Simulation summary

Calculations on a Zn atom (with a share of the trapped electrons; neighbours O at 1.92 and 1.93 Å; nearest metal Zn at 2.44 Å; 4.16 Å from the defect) at interstitial H (charge -1; as a hydroxyl; nearest metals Ga at 2.4 Å, Zn at 2.4 Å, Zn at 2.7 Å, Zn at 3.1 Å and Zn at 3.2 Å) in amorphous Ga-Zn mixed oxide with a molar Ga-to-Zn ratio of 1:1 with HSE06 ΔSCF on r2SCAN geometries (remark: not checked against measurements; a learned potential made the glass; metals trap two of the electrons, and in HSE06 such forms are almost never as stable as charge +1; includes a lasting rearrangement of the glass; without the cell's charged background, about 0.2 eV higher per unit of positive charge) yield a Zn 2p core-level binding energy shift relative to the Zn average in the defect-free film of 0.43 eV.

With LAK ΔSCF on r2SCAN geometries, we obtain for a Zn atom (neighbours O at 1.87, 1.95, 2.02 and 2.13 Å; nearest metal Ga at 2.71 Å) in amorphous InGaZnO4 generated with a cooling rate of 3 K/ps (defect-free, melt-quenched sample 2) (remark: not checked against measurements; a learned potential made the glass) a Zn 2p core-level binding energy shift relative to the Zn average in the defect-free film of 0.39 eV.

With HSE06 ΔSCF on r2SCAN geometries, we obtain for a Zn atom (neighbours O at 1.90, 1.96, 2.01 and 2.10 Å; nearest metal Ga at 2.95 Å; 2.63 Å from the defect) at interstitial H (charge +1; as a hydroxyl; nearest metals Zn at 2.4 Å, Zn at 2.6 Å, Zn at 2.6 Å, Zn at 3.0 Å and Ga at 3.0 Å) in amorphous Ga-Zn mixed oxide with a molar Ga-to-Zn ratio of 1:5 (remark: not checked against measurements; a learned potential made the glass; without the cell's charged background, about 0.2 eV higher per unit of positive charge) a Zn 2p core-level binding energy shift relative to the Zn average in the defect-free film of 0.04 eV.

With LAK ΔSCF on r2SCAN geometries, we obtain for a Zn atom (with a share of the trapped electrons; neighbours O at 1.89, 2.02 and 2.06 Å; nearest metal Ga at 2.35 Å; 2.35 Å from the defect) at interstitial H (charge -1; as a hydroxyl; nearest metals Zn at 2.3 Å, In at 2.6 Å, Ga at 2.7 Å, In at 2.8 Å and Ga at 2.8 Å) in amorphous In-Ga-Zn-O (In:Ga:Zn = 1:1:4) (remark: not checked against measurements; a learned potential made the glass; it may ionize in a larger cell; metals trap two of the electrons, and in HSE06 such forms are almost never as stable as charge +1; without the cell's charged background, about 0.2 eV higher per unit of positive charge) a Zn 2p core-level binding energy shift relative to the Zn average in the defect-free film of -0.17 eV.